Simulation summary

marcasite FeS$_2$ in Pnnm by r²SCAN -> density 4.93 g/cm³, energy relative to competing phases -94 meV per atom, cohesive energy per atom 4.04 eV atom⁻¹ [measured: density 4.9 g/cm³ (marcasite), cohesive energy 3.92 eV per atom (marcasite)]